Computed values

BaCaCu4Si4N2 (Cmmm) by HSE (remark: doubtful: the cell and its end members may not have kept one structure) → mixing energy relative to CaCu2Si2N and BaCu2Si2N in the I4/mmm structure 18.58 meV per atom